formula & symmetry & case & theory & density of states within about 0.4 eV of the Fermi level [states/eV per atom] \\
\hline
rhombohedral Ru2RhCoAl4 & R-3m, #166 & neutral vacant cobalt site, 32-atom cell & r2SCAN+rVV10 & 0.388 \\